Calculated properties

We ran ωB97M-V//ωB97X-D3(BJ) on the gas-phase DI channel e⁻ + FeF(CO) → 2e⁻ + Fe(CO)⁺ + F (remark: not checked against measurements; unsure, as CCSD(T) disagrees) and found that its E_th (thermochemical, 0 K) is 12.11 eV.
When the reaction SiCl2CH2CHCH2* → CH2CHCH2* + SiCl2* on Si-terminated PtSi(011) (axes b < a < c) is calculated with rev-vdW-DF2, the C–Si distance in the transition state, breaking bond is 2.71 angstrom, the absolute value of the transition-state imaginary frequency, frozen slab is 181 1/cm, the q_ads(TS), net Bader charge is -0.69 e and the zero-point energy correction to the forward activation energy is -0.03 eV.
We ran r2SCAN on an additional potassium atom in the amorphous Al2O3 matrix (q = +1, mean over supercells) (remark: not checked against measurements; a learned potential made the glass; a lower path may be missing) and found that its energy barrier to migrate 10 Å from the most stable site is 4.10 eV.
When NH3 adsorbed on bare W-terminated WC(0001) (associative (non-dissociative) adsorption at 1.14 nm⁻²) is calculated with RPBE, the closest bonding distance of adsorbate N to surface W is 2.33 angstrom.
We ran r2SCAN on wurtzite GaN with Be on 25% of the cation sites and Si on 25% of the cation sites (stress-free, one quasi-random Ga24Be12Si12N48 cell, single domain) (remark: not checked against measurements) and found that its elastic constant C11 is 382 GPa, its elastic constant C12 is 117 GPa, its elastic constant C13 is 95 GPa, its elastic constant C33 is 421 GPa and its elastic constant C44 is 116 GPa.
We ran PBEsol on Ir2P [Fm-3m] (r2SCAN structure) (remark: the lattice has imaginary phonons at 295 K in one or more functionals) and found that its ρλ at constant λ is 9.16 ×10⁻¹⁶ Ω m².
When the surface reaction Al(CH3)3(ads) + MoO2I2(ads) → Al(CH3)3I(ads) + MoO2I(ads) on Mo(110) is calculated with harmonic transition-state theory on r²SCAN+rVV10//rev-vdW-DF2 (remark: the same calculation in rev-vdW-DF2 missed its lab check on barriers; an adsorbate has partly split; a pose with a barely broken bond is lower; a bond is so stretched that an adsorbate may be little more than its pieces; close to its periodic image, so may depend on the cell's size; only an estimate, as no saddle converged), the log10 of the reverse rate constant in s⁻¹ at 300 °C, per site at unit coverages is 9.0.
We ran PBEsol ΔSCF on r²SCAN+rVV10 geometries on a Si atom (in C3H9Si; bonded to 3 C, and to O of the surface) of reacted SiMe3(NHSiMe3) (split into C3H9Si (on O) and C3H10NSi (on Zr)) on bare monoclinic ZrO2(-111) (coverage 0.75 per nm²) (remark: not checked against measurements; other products may be lower) and found that its core-level Si 2p3/2 binding-energy shift (relative to Si bonded to N and 3 C in gaseous SiMe3(NHSiMe3)) is -0.10 eV.
When an In atom (neighbours O at 2.12, 2.15, 2.17, 2.25 and 2.43 Å; H at 1.91 Å; nearest metal Zn at 3.01 Å; 1.91 Å from the defect) at an O vacancy holding two H (charge 0; as two H on metals; the missing O was bonded to 2 In and 1 Ga; nearest metals Ga at 1.7 Å, In at 2.0 Å, In at 2.4 Å, Ga at 3.3 Å and Zn at 3.8 Å) in low-density a-InGaZnO4 model with ρ = 4.75 g·cm⁻³ is calculated with HSE06 on r²SCAN geometries (remark: such values missed their lab check, which had only other elements; a learned potential made the glass), the ¹¹⁵In quadrupolar coupling constant C_Q is -207 MHz and the quadrupolar asymmetry parameter η_Q is 0.59.
When B2Nb2Os [No. 128] (geometry optimized at the r²SCAN level) is calculated with PBEsol + Boltzmann transport with a constant mean free path (remark: not checked against measurements), the transverse ordinary magnetoresistance Δρ/ρ_0 (three-axis mean, B × mean free path = 100 T·nm) is 4.0 %, the transverse ordinary magnetoresistance Δρ/ρ_0 (three-axis mean, B × mean free path = 1000 T·nm) is 95 %, the longitudinal orbital MR (three-axis average, field × mean free path = 100 T nm) is 1.9 % and the longitudinal orbital MR (three-axis average, field × mean free path = 1000 T nm) is 28 %.
We ran HSE06 on Mo-substitutional Pd in freestanding ML 2H-MoTe2 (remark: the spin is unsure; such sites, shapes and spins missed their lab check) and found that its net magnetic moment from spin at q = +1 is 3 μ_B.
When the surface step CH3NC(CH3)NCH* + O* → CH3NC(CH3)NC* + OH* on the (0001) face of ruthenium is calculated with r²SCAN+rVV10//rev-vdW-DF2 (remark: the same calculation in rev-vdW-DF2 missed its lab check), the E_a relative to separately adsorbed reactants is 1.84 eV.
When octafluorocyclobutane adsorbed on Si0.5Ge0.5(100)-(2×1), with one Cl on each dimer atom (coverage 0.82 per nm², intact) is calculated with HSE06-D3//r²SCAN+rVV10 (remark: not checked against measurements; one random arrangement of the alloy), the electronic adsorption energy ΔE_ads, exothermic negative is -0.19 eV.
When the gas-phase dissociative ionization e⁻ + InHFCl → InHCl + F⁺ + 2 e⁻ is calculated with PBE0-D3(BJ)//ωB97X-D3(BJ) (remark: not checked against measurements), the E_th (thermochemical, 0 K) is 22.05 eV.
When an O atom (in Cl3H2HfO3Zr; bonded to H, Zr and Hf) of the adsorbed product of the step Zr-O-H* + HfCl4 → Zr-O-HfCl3* + HCl (earlier: ZrCl4 binds at O-H and loses Cl as HCl, then H2O replaces the grafted group's Cl with OH, releasing HCl (three times)) on silanol-terminated SiO2 (α-cristobalite, (101) face) with 4.9 single ≡Si–OH sites per nm² (at a coverage of 0.61/nm²) is calculated with r²SCAN ΔSCF on r²SCAN+rVV10 geometries (remark: not checked against measurements; the product may have lower forms), the ΔE_B(O 1s) relative to O bound to 2 H in H2O(g) is -1.42 eV, the O 1s initial-state shift vs. O bound to 2 H in H2O(g) is 1.29 eV and the electronic relaxation part of the oxygen 1s XPS shift, referenced to O attached to 2 H in H2O vapour is -2.71 eV.
We ran HISS on H_i defect in amorphous In-Ga-Zn oxide, cation ratio In:Ga:Zn = 1:1:4 (remark: a learned potential made the glass; not checked against measurements) and found that its site-to-site standard deviation of the charge transition level ε(+1/-1) with the -1 state restricted to the hydride is 0.18 eV.